RPBE gives trigonal calcium magnesium antimonide CaMg2Sb2 (space group P-3m1, no. 164) a conduction-band effective mass of 0.29 m0.